Computed values

At the r2SCAN+rVV10 level, tetragonal (P42/nmc) ZrO2 with Sc on 9.38% of the cation sites and V on 9.38% of the cation sites (stress-free, one quasi-random Zr26Sc3V3O64 cell) (remark: the cell is held, and may deform if free) shows a mean BEC of Sc of 4.15 e, a mean BEC of Zr of 5.49 e, a mean BEC of V of 4.99 e and a mean BEC of O of -2.66 e. At the r2SCAN+rVV10 level, a slab model of the orthorhombic Pca21 HfO2 (100) surface (free-standing, 2 cation layers) (polar axis [001], no adsorbates) (remark: not checked against measurements; the film left that phase as it relaxed, and what it became depends on the search) shows a surface excess stress per side of the slab, parallel to the 5.01 Å cell axis (negative if compressive) of 0.65 N/m, an excess stress per surface transverse to the 5.01 Å cell edge (positive values tensile) of 0.81 N/m and an absolute in-plane excess shear stress per surface parallel to the 5.01 Å cell edge of 5.59 N/m.